According to r2SCAN, a (201) slab of α′-gallium(III) sulfide (space group Cc) has a surface energy per unit area of 0.43 J/m².
According to RPBE, a (101) slab of YPd2Ga (space group Pnma) (remark: on (101), S next to Y, H to Pd) has a RPBE activation energy for H2S* dissociation of 0.03 eV and an E_TS for H2S dissociation in RPBE of -0.501 eV.
According to r2SCAN+rVV10, a (10-10) slab of HP-bismuth oxide (space group P31c) has a semi-local DFT electron affinity (EA) of 3.61 eV and an E_vac − E_VBM (semilocal DFT) of 5.65 eV.
At the r2SCAN level, the (110) surface of IrZn4 (space group I4/m) shows a surface energy per unit area of 1.15 J/m².
According to r2SCAN+rVV10, a (130) slab of BaBiO2Cl (space group Cmcm) has a surface energy per unit area of 0.51 J/m².
According to G0W0 with spin-orbit coupling, Hg2CdTe2S (space group Cmc21) has a calculated bandgap of 0.41 eV.
According to r2SCAN, Sc7NbV8O32 (space group C2) has an elastic shear modulus of 39 GPa and a Young's modulus E of 108 GPa.
At the r2SCAN+rVV10 level, ordered Mg0.25Cd0.75S (space group P-43m) shows a heat of formation of -1.00 eV atom⁻¹.